Relaxed structures from a DFT study of the reaction N-Ti(NH2)2(NMe2)* + NH3 → N-Ti(NH2)3* + HNMe2 (co-reactant's ligand exchange; following N-H* + Ti(NMe2)4 → N-Ti(NMe2)3* + HNMe2 and then N-Ti(NMe2)3* + NH3 → N-Ti(NH2)(NMe2)2* + HNMe2 and then N-Ti(NH2)(NMe2)2* + NH3 → N-Ti(NH2)2(NMe2)* + HNMe2; the grafted Ti is bonded to one NH of the surface) on β-Si3N4(0001) with 6.0 NH2 and 6.0 NH per nm²

They can include metastable forms, forms that only their symmetry keeps from distorting, and reference structures, such as a clean host or a free molecule. Many lattices were held, and may come from another functional. Learned potentials proposed many of the starting structures, and made any amorphous part.

A slab (2 C, 57 H, 73 N, 45 Si and 1 Ti atoms), relaxed in r2SCAN+rVV10 with the first 60 atoms held:
178
Lattice="13.1581 0 0 -6.5791 11.3953 0 0 0 27.5" pbc="T T F"
H 10.907 0.976 6
H 6.859 1.361 6
H 1.971 1.461 6
H 4.328 4.775 6
H 0.28 5.159 6
H 8.55 5.26 6
H -2.251 8.573 6
H 6.859 8.958 6
H 1.971 9.058 6
H 4.546 1.866 6.36
H -0.657 2.727 6.36
H 9.268 3.005 6.359
H -2.033 5.664 6.36
H 5.922 6.525 6.36
H 2.69 6.803 6.359
H 4.546 9.463 6.36
H -0.657 10.323 6.36
H -3.89 10.602 6.359
N 8.772 0 7.197
Si 10.487 0.212 7.197
Si 7.731 1.378 7.197
Si 1.52 2.207 7.197
N -0.203 2.392 7.197
N 4.609 2.426 7.197
N 8.752 2.779 7.197
N 2.193 3.798 7.197
Si 3.908 4.011 7.197
Si 1.152 5.177 7.197
Si 8.099 6.006 7.197
N -1.97 6.225 7.197
N 6.376 6.19 7.197
N 2.173 6.577 7.197
N -4.386 7.597 7.197
Si -2.672 7.809 7.197
Si 7.731 8.975 7.197
Si 1.52 9.804 7.197
N -0.203 9.989 7.197
N 4.609 10.023 7.197
N -4.406 10.375 7.197
N 4.386 0 8.649
N 10.985 1.02 8.649
N 1.97 1.372 8.649
N 6.782 1.406 8.649
Si 5.059 1.591 8.649
Si -1.152 2.42 8.649
Si 9.251 3.586 8.649
N -2.193 3.798 8.649
N 4.406 4.818 8.649
N 0.203 5.205 8.649
N 8.549 5.171 8.649
Si -1.52 5.39 8.649
Si 5.427 6.218 8.649
Si 2.672 7.384 8.649
N 4.386 7.597 8.649
N -2.173 8.617 8.649
N 1.97 8.969 8.649
N 6.782 9.003 8.649
Si 5.059 9.188 8.649
Si -1.152 10.017 8.649
Si -3.908 11.183 8.649
Si 10.492 0.201 10.102
Si 7.739 1.389 10.103
Si 1.505 2.207 10.102
N -0.219 2.393 10.094
N 4.619 2.414 10.096
N 8.76 2.793 10.095
N 2.193 3.798 10.133
Si 3.914 3.997 10.101
Si 1.159 5.187 10.1
Si 8.086 6.005 10.104
N -1.964 6.211 10.094
N 6.36 6.191 10.096
N 2.183 6.587 10.091
N -4.387 7.597 10.137
Si -2.664 7.798 10.102
Si 7.738 8.987 10.101
Si 1.506 9.804 10.103
N -0.219 9.988 10.092
N 4.618 10.009 10.095
N -4.399 10.389 10.094
N 2.194 11.394 10.125
Si 2.663 7.402 11.549
N 4.389 0.004 11.641
N 10.996 0.999 11.556
N 1.951 1.374 11.556
N 6.8 1.421 11.556
Si 5.085 1.588 11.557
Si -1.164 2.407 11.556
Si 9.243 3.597 11.562
N 10.963 3.797 11.648
N 4.414 4.8 11.557
N 0.212 5.216 11.552
N 8.527 5.173 11.561
Si -1.508 5.383 11.555
Si 5.416 6.207 11.554
N -2.169 8.601 11.557
N 1.944 8.968 11.554
N 6.793 9.018 11.558
Si 5.07 9.184 11.555
Si -1.161 10.009 11.553
Si -3.906 11.202 11.551
N 4.385 7.595 11.653
N -0.156 2.425 12.936
N 4.574 2.453 12.941
N 8.753 2.721 12.944
N -2.023 6.249 12.936
N 6.42 6.223 12.941
N 2.189 6.495 12.92
N -0.163 10.029 12.933
N 4.557 10.042 12.939
N -4.389 10.322 12.934
Si 10.474 0.228 13.022
Si 7.727 1.353 13.027
Si 1.536 2.202 13.02
Si 3.896 4.016 13.01
Si 1.141 5.146 13.011
Si 8.118 6.006 13.024
Si -2.68 7.824 13.019
Si 7.733 8.967 13.008
Si 1.532 9.802 13.033
N 2.196 3.79 13.18
N 8.769 7.6 13.192
N 2.196 11.385 13.156
H 4.174 1.817 13.633
H 9.508 2.664 13.63
H -0.496 3.097 13.625
H -2.437 5.615 13.621
H 2.951 6.435 13.593
H 6.075 6.888 13.63
H 4.129 9.415 13.619
H -3.625 10.265 13.609
H -0.49 10.729 13.603
H 1.696 7.926 14.274
N 10.915 1.114 14.433
N 6.747 1.258 14.437
N 2.099 1.374 14.428
N 4.35 4.909 14.442
N 0.147 5.093 14.421
N 8.673 5.176 14.429
N -2.227 8.727 14.423
N 1.955 8.907 14.43
N 6.736 8.984 14.444
H 1.802 0.415 14.548
H 11.898 1.34 14.522
H 5.352 5.045 14.534
H -0.517 5.847 14.537
H -1.243 8.952 14.508
H 6.152 9.816 14.494
H 8.396 4.212 14.56
H 6.111 2.011 14.653
H 10.582 0.641 15.271
H 7.22 0.886 15.257
H 1.998 1.902 15.286
H 3.985 4.456 15.275
H 0.67 4.945 15.276
H 8.638 5.703 15.291
H -2.599 8.366 15.292
H 7.323 8.928 15.273
H 5.01 8.209 15.404
H 4.016 6.923 15.549
N 4.27 7.81 15.991
H 0.072 10.461 16.232
H -0.153 7.72 16.324
Ti 2.354 9.124 16.294
N 0.959 10.419 16.721
H 4.715 7.565 16.871
N 3.723 10.333 16.986
H 0.105 6.204 17.2
C 0.304 7.289 17.219
H 4.697 10.138 17.178
N 1.725 7.559 17.254
H 3.49 11.254 17.338
H 0.843 10.836 17.638
H -0.22 7.704 18.098
H 2.357 5.748 18.156
C 2.362 6.84 18.328
H 3.4 7.156 18.462
H 1.853 7.01 19.292

A slab (2 C, 54 H, 72 N, 45 Si and 1 Ti atoms), relaxed in r2SCAN+rVV10 with the first 60 atoms held:
174
Lattice="13.1581 0 0 -6.5791 11.3953 0 0 0 27.5" pbc="T T F"
H 10.907 0.976 6
H 6.859 1.361 6
H 1.971 1.461 6
H 4.328 4.775 6
H 0.28 5.159 6
H 8.55 5.26 6
H -2.251 8.573 6
H 6.859 8.958 6
H 1.971 9.058 6
H 4.546 1.866 6.36
H -0.657 2.727 6.36
H 9.268 3.005 6.359
H -2.033 5.664 6.36
H 5.922 6.525 6.36
H 2.69 6.803 6.359
H 4.546 9.463 6.36
H -0.657 10.323 6.36
H -3.89 10.602 6.359
N 8.772 0 7.197
Si 10.487 0.212 7.197
Si 7.731 1.378 7.197
Si 1.52 2.207 7.197
N -0.203 2.392 7.197
N 4.609 2.426 7.197
N 8.752 2.779 7.197
N 2.193 3.798 7.197
Si 3.908 4.011 7.197
Si 1.152 5.177 7.197
Si 8.099 6.006 7.197
N -1.97 6.225 7.197
N 6.376 6.19 7.197
N 2.173 6.577 7.197
N -4.386 7.597 7.197
Si -2.672 7.809 7.197
Si 7.731 8.975 7.197
Si 1.52 9.804 7.197
N -0.203 9.989 7.197
N 4.609 10.023 7.197
N -4.406 10.375 7.197
N 4.386 0 8.649
N 10.985 1.02 8.649
N 1.97 1.372 8.649
N 6.782 1.406 8.649
Si 5.059 1.591 8.649
Si -1.152 2.42 8.649
Si 9.251 3.586 8.649
N -2.193 3.798 8.649
N 4.406 4.818 8.649
N 0.203 5.205 8.649
N 8.549 5.171 8.649
Si -1.52 5.39 8.649
Si 5.427 6.218 8.649
Si 2.672 7.384 8.649
N 4.386 7.597 8.649
N -2.173 8.617 8.649
N 1.97 8.969 8.649
N 6.782 9.003 8.649
Si 5.059 9.188 8.649
Si -1.152 10.017 8.649
Si -3.908 11.183 8.649
Si 10.492 0.201 10.102
Si 7.739 1.39 10.102
Si 1.505 2.208 10.101
N -0.219 2.393 10.094
N 4.616 2.413 10.094
N 8.761 2.792 10.095
N 2.192 3.799 10.133
Si 3.913 3.998 10.101
Si 1.159 5.19 10.102
Si 8.085 6.006 10.102
N -1.962 6.211 10.095
N 6.361 6.189 10.094
N 2.183 6.59 10.094
N -4.387 7.597 10.133
Si -2.665 7.797 10.101
Si 7.737 8.987 10.101
Si 1.506 9.803 10.105
N -0.219 9.988 10.093
N 4.616 10.009 10.094
N -4.4 10.389 10.093
N 2.193 11.394 10.133
N 4.385 0.001 11.64
N 10.992 1.001 11.556
N 1.949 1.376 11.555
N 6.796 1.425 11.555
Si 5.078 1.585 11.553
Si -1.164 2.409 11.555
Si 9.245 3.6 11.559
N -2.194 3.799 11.647
N 4.413 4.798 11.556
N 0.217 5.226 11.559
N 8.528 5.174 11.558
Si -1.505 5.386 11.557
Si 5.417 6.205 11.555
Si 2.668 7.401 11.554
N 4.387 7.595 11.646
N -2.168 8.6 11.554
N 1.945 8.969 11.562
N 6.793 9.019 11.556
Si 5.073 9.182 11.554
Si -1.164 10.007 11.552
Si -3.912 11.2 11.553
N -0.156 2.433 12.933
N 4.559 2.445 12.935
N 8.755 2.725 12.942
N 6.419 6.221 12.94
N -2.021 6.251 12.938
N 2.201 6.509 12.941
N -0.164 10.03 12.934
N 4.547 10.042 12.933
N -4.399 10.32 12.933
Si 10.473 0.229 13.021
Si 7.723 1.363 13.022
Si 1.535 2.209 13.017
Si 3.898 4.015 13.012
Si 1.147 5.159 13.02
Si 8.114 6.007 13.021
Si -2.685 7.823 13.014
Si 7.726 8.962 13.014
Si 1.529 9.809 13.033
N 8.768 0.002 13.177
N 2.195 3.797 13.183
N 8.769 7.597 13.184
H 4.138 1.811 13.616
H 9.513 2.668 13.625
H -0.496 3.11 13.618
H -2.44 5.617 13.62
H 2.988 6.406 13.586
H 6.08 6.903 13.62
H 4.145 9.409 13.623
H -3.637 10.267 13.611
H -0.5 10.72 13.608
H 1.899 7.946 14.3
N 10.936 1.115 14.425
N 6.713 1.287 14.418
N 2.094 1.368 14.42
N 4.347 4.914 14.423
N 0.146 5.105 14.427
N 8.675 5.175 14.426
N -2.238 8.735 14.412
N 6.72 8.915 14.422
H 1.788 0.41 14.532
H 11.92 1.341 14.495
H 5.334 5.106 14.541
H -0.517 5.86 14.546
H -1.262 8.987 14.502
N 1.982 8.958 14.457
H 6.076 9.689 14.532
H 6.037 2.018 14.583
H 8.38 4.216 14.552
H 10.604 0.656 15.271
H 7.128 0.939 15.27
H 1.999 1.888 15.283
H 3.936 4.558 15.278
H 0.65 4.923 15.286
H 8.612 5.704 15.286
H -2.644 8.414 15.282
H 7.224 8.735 15.282
H 4.514 8.63 16.003
H 4.418 6.879 16.164
Ti 1.999 9.37 16.323
H -0.601 8.974 16.511
H 9.056 0.549 16.671
C 4.266 7.825 16.705
N 2.848 11.018 16.855
N 0.204 9.39 16.96
N 2.904 7.961 17.187
H 4.992 7.877 17.533
H 3.576 11.093 17.555
H 2.588 5.931 17.657
H -0.1 9.931 17.762
C 2.509 6.932 18.113
H 1.476 7.088 18.426
H 3.15 6.929 19.009

A slab (2 C, 54 H, 72 N, 45 Si and 1 Ti atoms), relaxed in r2SCAN+rVV10 with the first 60 atoms held:
174
Lattice="13.1581 0 0 -6.5791 11.3953 0 0 0 27.5" pbc="T T F"
H 10.907 0.976 6
H 6.859 1.361 6
H 1.971 1.461 6
H 4.328 4.775 6
H 0.28 5.159 6
H 8.55 5.26 6
H -2.251 8.573 6
H 6.859 8.958 6
H 1.971 9.058 6
H 4.546 1.866 6.36
H -0.657 2.727 6.36
H 9.268 3.005 6.359
H -2.033 5.664 6.36
H 5.922 6.525 6.36
H 2.69 6.803 6.359
H 4.546 9.463 6.36
H -0.657 10.323 6.36
H -3.89 10.602 6.359
N 8.772 0 7.197
Si 10.487 0.212 7.197
Si 7.731 1.378 7.197
Si 1.52 2.207 7.197
N -0.203 2.392 7.197
N 4.609 2.426 7.197
N 8.752 2.779 7.197
N 2.193 3.798 7.197
Si 3.908 4.011 7.197
Si 1.152 5.177 7.197
Si 8.099 6.006 7.197
N -1.97 6.225 7.197
N 6.376 6.19 7.197
N 2.173 6.577 7.197
N -4.386 7.597 7.197
Si -2.672 7.809 7.197
Si 7.731 8.975 7.197
Si 1.52 9.804 7.197
N -0.203 9.989 7.197
N 4.609 10.023 7.197
N -4.406 10.375 7.197
N 4.386 0 8.649
N 10.985 1.02 8.649
N 1.97 1.372 8.649
N 6.782 1.406 8.649
Si 5.059 1.591 8.649
Si -1.152 2.42 8.649
Si 9.251 3.586 8.649
N -2.193 3.798 8.649
N 4.406 4.818 8.649
N 0.203 5.205 8.649
N 8.549 5.171 8.649
Si -1.52 5.39 8.649
Si 5.427 6.218 8.649
Si 2.672 7.384 8.649
N 4.386 7.597 8.649
N -2.173 8.617 8.649
N 1.97 8.969 8.649
N 6.782 9.003 8.649
Si 5.059 9.188 8.649
Si -1.152 10.017 8.649
Si -3.908 11.183 8.649
Si 10.493 0.2 10.102
Si 7.738 1.39 10.102
Si 1.506 2.208 10.101
N -0.218 2.391 10.093
N 4.617 2.413 10.094
N 8.76 2.792 10.094
N 2.193 3.798 10.133
Si 3.914 3.999 10.101
Si 1.16 5.189 10.1
Si 8.086 6.007 10.102
N -1.962 6.213 10.094
N 6.361 6.19 10.095
N 2.183 6.59 10.094
N -4.387 7.598 10.135
Si -2.665 7.798 10.103
Si 7.737 8.987 10.102
Si 1.506 9.803 10.105
N -0.219 9.989 10.094
N 4.616 10.009 10.096
N -4.4 10.389 10.093
N 2.193 11.394 10.134
N 4.384 0.001 11.643
N 10.992 1 11.554
N 1.951 1.374 11.554
N 6.794 1.423 11.557
Si 5.074 1.586 11.553
Si -1.163 2.407 11.554
Si 9.251 3.602 11.554
N -2.189 3.799 11.643
N 4.415 4.798 11.556
N 0.217 5.221 11.552
N 8.533 5.174 11.556
Si -1.503 5.386 11.555
Si 5.418 6.206 11.557
Si 2.667 7.4 11.555
N 4.386 7.596 11.65
N -2.167 8.601 11.557
N 1.946 8.969 11.561
N 6.793 9.019 11.558
Si 5.072 9.184 11.558
Si -1.164 10.008 11.554
Si -3.912 11.198 11.553
N -0.155 2.422 12.934
N 4.559 2.445 12.938
N 8.768 2.721 12.933
N 6.425 6.224 12.938
N -2.016 6.251 12.937
N 2.192 6.505 12.938
N -0.16 10.033 12.932
N 4.549 10.048 12.94
N -4.4 10.32 12.936
Si 10.472 0.235 13.022
Si 7.727 1.369 13.016
Si 1.537 2.205 13.016
Si 3.9 4.019 13.016
Si 1.145 5.151 13.012
Si 8.121 6.008 13.019
Si -2.675 7.826 13.023
Si 7.728 8.959 13.017
Si 1.532 9.805 13.034
N 8.767 0.001 13.187
N 2.196 3.792 13.18
N -4.382 7.598 13.187
H 4.127 1.811 13.613
H 9.533 2.658 13.609
H -0.492 3.106 13.613
H -2.44 5.618 13.617
H 2.977 6.406 13.588
H 6.087 6.905 13.619
H 4.142 9.414 13.627
H -3.636 10.269 13.613
H -0.514 10.688 13.629
H 1.867 7.931 14.291
N 10.908 1.147 14.417
N 2.102 1.368 14.419
N 6.737 1.359 14.441
N 4.339 4.928 14.418
N 0.132 5.072 14.407
N 8.683 5.172 14.421
N -2.236 8.726 14.431
N 1.994 8.937 14.449
N 6.715 8.907 14.421
H 1.793 0.413 14.543
H 11.889 1.368 14.529
H 6.057 2.111 14.481
H 8.393 4.211 14.54
H 5.319 5.145 14.545
H -0.536 5.82 14.537
H 6.058 9.672 14.513
H -1.261 8.947 14.588
H 10.512 0.752 15.266
H 7.306 1.359 15.283
H 2.037 1.895 15.279
H 3.91 4.616 15.279
H 0.625 4.865 15.265
H 8.61 5.695 15.284
H -2.684 8.421 15.285
H 7.211 8.738 15.287
H -0.161 11.08 15.979
Ti 1.929 9.513 16.268
H 0.117 7.461 16.41
H 4.427 10.278 16.418
N 0.321 10.477 16.641
N 3.503 10.493 16.774
H 1.047 6.106 17.073
C 0.735 7.146 17.259
N 1.881 8.014 17.419
H -0.285 10.28 17.428
H 3.575 11.21 17.486
H 0.098 7.143 18.159
H 3.159 6.583 18.292
C 2.759 7.592 18.483
H 3.596 8.285 18.573
H 2.23 7.554 19.448

A slab (50 H, 72 N, 45 Si and 1 Ti atoms), relaxed in r2SCAN+rVV10 with the first 60 atoms held:
168
Lattice="13.1581 0 0 -6.5791 11.3953 0 0 0 27.5" pbc="T T F"
H 10.907 0.976 6
H 6.859 1.361 6
H 1.971 1.461 6
H 4.328 4.775 6
H 0.28 5.159 6
H 8.55 5.26 6
H -2.251 8.573 6
H 6.859 8.958 6
H 1.971 9.058 6
H 4.546 1.866 6.36
H -0.657 2.727 6.36
H 9.269 3.005 6.359
H -2.033 5.664 6.36
H 5.922 6.525 6.36
H 2.689 6.803 6.359
H 4.546 9.463 6.36
H -0.657 10.323 6.36
H -3.89 10.602 6.359
N 8.772 0 7.197
Si 10.487 0.212 7.197
Si 7.731 1.379 7.197
Si 1.52 2.207 7.197
N -0.203 2.392 7.197
N 4.609 2.426 7.197
N 8.752 2.779 7.197
N 2.193 3.798 7.197
Si 3.908 4.011 7.197
Si 1.152 5.177 7.197
Si 8.099 6.006 7.197
N -1.97 6.225 7.197
N 6.376 6.191 7.197
N 2.173 6.577 7.197
N -4.386 7.597 7.197
Si -2.672 7.809 7.197
Si 7.731 8.975 7.197
Si 1.52 9.804 7.197
N -0.203 9.989 7.197
N 4.609 10.023 7.197
N -4.406 10.375 7.197
N 4.386 0 8.649
N 10.985 1.02 8.649
N 1.97 1.372 8.649
N 6.783 1.406 8.649
Si 5.059 1.591 8.649
Si -1.152 2.42 8.649
Si 9.251 3.586 8.649
N -2.193 3.799 8.649
N 4.406 4.818 8.649
N 0.203 5.205 8.649
N 8.549 5.171 8.649
Si -1.52 5.389 8.649
Si 5.427 6.218 8.649
Si 2.672 7.384 8.649
N 4.386 7.597 8.649
N -2.173 8.617 8.649
N 1.97 8.969 8.649
N 6.782 9.003 8.649
Si 5.059 9.188 8.649
Si -1.152 10.017 8.649
Si -3.908 11.183 8.649
Si 10.495 0.2 10.103
Si 7.738 1.387 10.102
Si 1.504 2.207 10.102
N -0.221 2.391 10.096
N 4.619 2.413 10.095
N 8.759 2.791 10.093
N 2.193 3.797 10.132
Si 3.914 3.997 10.101
Si 1.16 5.189 10.101
Si 8.086 6.009 10.099
N -1.962 6.211 10.094
N 6.361 6.19 10.093
N 2.182 6.59 10.093
N -4.385 7.598 10.131
Si -2.664 7.798 10.101
Si 7.738 8.988 10.102
Si 1.506 9.803 10.103
N -0.219 9.989 10.092
N 4.62 10.01 10.095
N -4.399 10.39 10.094
N 2.195 11.394 10.131
Si 9.242 3.604 11.548
N 4.384 0.003 11.644
N 10.991 0.998 11.561
N 1.947 1.374 11.557
N 6.799 1.418 11.556
Si 5.08 1.587 11.557
Si -1.166 2.405 11.559
N 4.414 4.799 11.555
N 0.215 5.219 11.555
N 8.534 5.179 11.553
Si -1.506 5.385 11.554
Si 5.418 6.205 11.554
Si 2.671 7.402 11.551
N 4.389 7.596 11.646
N -2.167 8.601 11.555
N 1.948 8.971 11.556
N 6.798 9.015 11.558
Si 5.078 9.184 11.556
Si -1.164 10.009 11.551
Si -3.912 11.198 11.556
N 10.962 3.797 11.651
N -0.158 2.436 12.943
N 4.571 2.452 12.94
N 8.733 2.731 12.928
N -2.021 6.249 12.935
N 6.422 6.217 12.937
N 2.198 6.505 12.931
N -0.16 10.031 12.927
N 4.565 10.051 12.934
N -4.402 10.321 12.939
Si 10.472 0.222 13.03
Si 7.717 1.357 13.03
Si 1.538 2.207 13.02
Si 3.901 4.02 13.015
Si 1.149 5.156 13.013
Si 8.117 6.01 13.015
Si -2.679 7.825 13.017
Si 7.724 8.962 13.024
Si 1.532 9.805 13.029
N 2.196 3.794 13.179
N -4.383 7.598 13.186
N 2.192 11.394 13.186
H 4.162 1.818 13.627
H -0.466 3.161 13.596
H -2.432 5.615 13.62
H 2.976 6.419 13.59
H 6.087 6.904 13.614
H -3.648 10.284 13.626
H -0.508 10.701 13.613
H 9.441 2.796 13.652
H 4.229 9.423 13.662
H 1.789 7.914 14.262
N 6.754 1.292 14.446
N 2.096 1.373 14.427
N 4.334 4.93 14.424
N 0.145 5.101 14.42
N 8.664 5.171 14.43
N -2.214 8.718 14.426
N 1.956 8.912 14.431
N 6.726 8.881 14.432
N 10.979 0.99 14.485
H 11.862 1.482 14.487
H -0.513 5.865 14.521
H -1.22 8.887 14.528
H 1.769 0.425 14.556
H 8.265 4.256 14.596
H 5.315 5.139 14.552
H 6.065 9.624 14.614
H 6.073 2.005 14.655
H 10.295 1.411 15.097
H 7.126 0.813 15.258
H 2.004 1.91 15.281
H 3.914 4.584 15.278
H 0.671 4.978 15.278
H 8.623 5.735 15.269
H -2.612 8.359 15.285
H 7.21 8.61 15.277
H 4.281 10.87 15.98
Ti 2.202 9.316 16.265
H -0.203 10.352 16.498
N 3.851 10.186 16.606
N 0.746 10.42 16.85
H 2.874 6.978 17.138
N 2.153 7.683 17.246
H 4.442 10 17.406
H 0.789 11.125 17.575
H 1.487 7.395 17.949

A slab (50 H, 72 N, 45 Si and 1 Ti atoms), relaxed in r2SCAN+rVV10 with the first 60 atoms held:
168
Lattice="13.1581 0 0 -6.5791 11.3953 0 0 0 27.5" pbc="T T F"
H 10.907 0.976 6
H 6.859 1.361 6
H 1.971 1.461 6
H 4.328 4.775 6
H 0.28 5.159 6
H 8.55 5.26 6
H -2.251 8.573 6
H 6.859 8.958 6
H 1.971 9.058 6
H 4.546 1.866 6.36
H -0.657 2.727 6.36
H 9.269 3.005 6.359
H -2.033 5.664 6.36
H 5.922 6.525 6.36
H 2.689 6.803 6.359
H 4.546 9.463 6.36
H -0.657 10.323 6.36
H -3.89 10.602 6.359
N 8.772 0 7.197
Si 10.487 0.212 7.197
Si 7.731 1.379 7.197
Si 1.52 2.207 7.197
N -0.203 2.392 7.197
N 4.609 2.426 7.197
N 8.752 2.779 7.197
N 2.193 3.798 7.197
Si 3.908 4.011 7.197
Si 1.152 5.177 7.197
Si 8.099 6.006 7.197
N -1.97 6.225 7.197
N 6.376 6.191 7.197
N 2.173 6.577 7.197
N -4.386 7.597 7.197
Si -2.672 7.809 7.197
Si 7.731 8.975 7.197
Si 1.52 9.804 7.197
N -0.203 9.989 7.197
N 4.609 10.023 7.197
N -4.406 10.375 7.197
N 4.386 0 8.649
N 10.985 1.02 8.649
N 1.97 1.372 8.649
N 6.783 1.406 8.649
Si 5.059 1.591 8.649
Si -1.152 2.42 8.649
Si 9.251 3.586 8.649
N -2.193 3.799 8.649
N 4.406 4.818 8.649
N 0.203 5.205 8.649
N 8.549 5.171 8.649
Si -1.52 5.389 8.649
Si 5.427 6.218 8.649
Si 2.672 7.384 8.649
N 4.386 7.597 8.649
N -2.173 8.617 8.649
N 1.97 8.969 8.649
N 6.782 9.003 8.649
Si 5.059 9.188 8.649
Si -1.152 10.017 8.649
Si -3.908 11.183 8.649
N 8.773 -0.001 10.132
Si 10.493 0.201 10.103
Si 7.739 1.39 10.103
Si 1.505 2.208 10.101
N -0.22 2.391 10.094
N 4.619 2.414 10.094
N 8.762 2.791 10.095
N 2.192 3.798 10.131
Si 3.914 3.997 10.101
Si 1.159 5.189 10.101
Si 8.086 6.005 10.102
N -1.962 6.211 10.094
N 6.361 6.19 10.094
N 2.181 6.59 10.093
N -4.386 7.596 10.132
Si -2.664 7.797 10.101
Si 7.739 8.987 10.1
Si 1.506 9.804 10.103
N -0.219 9.989 10.091
N 4.619 10.01 10.095
N -4.4 10.39 10.094
Si -1.166 10.009 11.55
N 4.385 0.004 11.642
N 10.994 1 11.562
N 1.947 1.376 11.557
N 6.8 1.421 11.556
Si 5.081 1.59 11.557
Si -1.163 2.409 11.556
Si 9.244 3.597 11.559
N 10.963 3.798 11.648
N 4.411 4.801 11.554
N 0.215 5.222 11.556
N 8.53 5.172 11.557
Si -1.506 5.385 11.554
Si 5.417 6.205 11.553
Si 2.667 7.402 11.553
N 4.386 7.594 11.645
N -2.168 8.6 11.554
N 1.947 8.971 11.557
N 6.795 9.015 11.555
Si 5.075 9.18 11.552
Si -3.911 11.201 11.554
N -0.157 2.437 12.938
N 4.562 2.456 12.935
N 8.753 2.718 12.941
N -2.02 6.249 12.936
N 6.424 6.223 12.934
N 2.188 6.516 12.937
N -0.166 10.027 12.929
N 4.556 10.04 12.932
N -4.398 10.321 12.935
Si 10.476 0.221 13.023
Si 7.72 1.356 13.03
Si 1.538 2.212 13.018
Si 3.898 4.026 13.016
Si 1.144 5.161 13.017
Si 8.118 6.007 13.018
Si -2.678 7.824 13.017
Si 7.73 8.959 13.011
Si 1.524 9.806 13.025
N 2.194 3.801 13.182
N -4.384 7.596 13.183
N 2.195 11.388 13.186
H 4.155 1.822 13.624
H 9.497 2.684 13.638
H -0.484 3.134 13.609
H -2.442 5.616 13.617
H 2.964 6.437 13.598
H 6.079 6.891 13.622
H 4.204 9.408 13.648
H -3.636 10.269 13.613
H -0.504 10.711 13.607
H 1.736 7.942 14.34
N 10.957 1.095 14.437
N 6.718 1.276 14.419
N 2.096 1.376 14.423
H 11.934 1.37 14.435
N 4.337 4.942 14.417
N 0.143 5.104 14.424
N 8.674 5.174 14.426
N -2.232 8.725 14.422
N 6.734 8.916 14.432
H 1.794 0.419 14.542
H -0.53 5.852 14.534
H -1.251 8.945 14.54
N 1.946 8.94 14.454
H 6.045 2.001 14.61
H 8.36 4.222 14.561
H 5.322 5.124 14.559
H 6.115 9.709 14.556
H 7.089 0.826 15.247
H 10.749 0.593 15.294
H 2.012 1.903 15.283
H 3.888 4.643 15.273
H 0.65 4.94 15.285
H 8.611 5.709 15.282
H -2.645 8.393 15.284
H 7.278 8.761 15.274
H 4.835 8.557 15.913
H 8.881 0.664 16.233
Ti 2.375 9.427 16.231
N 4.243 9.158 16.476
N 1.954 11.236 16.714
H 4.809 9.669 17.143
H 0.497 8.001 17.312
N 1.471 8.259 17.431
H 8.083 0.119 17.577
H 1.894 7.678 18.141
